First-principles data

RPBE//r2SCAN+rVV10 predicts that the reaction O-SiH3* + O3 → O-SiH2(OOOH)* (oxidant's insertion; following O-H* + SiH3(NiPr2) → O-SiH3* + HNiPr2; the grafted Si is bonded to one O of the surface) on α-cristobalite SiO2(101) with 4.9 single silanols per nm² (1.63 nm² cell) (remark: not checked against measurements; one determinant describes ozone poorly) has an activation barrier from the adsorbed state of 0.38 eV, a TS energy vs. separated reactants of 0.45 eV, a reverse activation energy of 3.47 eV and an overall activation energy, largest rise from any state to a later one of 0.45 eV. r²SCAN predicts that a Ga atom (bonded to 4 O at 1.76 to 1.93 Å) in amorphous InGaZnO4 with a low mass density of 5.53 g cm⁻³ (no defects, quench #7) (remark: such values missed their lab check; a learned potential made the glass) has a nuclear quadrupole coupling constant C_Q of ⁷¹Ga of -27.1 MHz and an EFG tensor asymmetry of 0.34.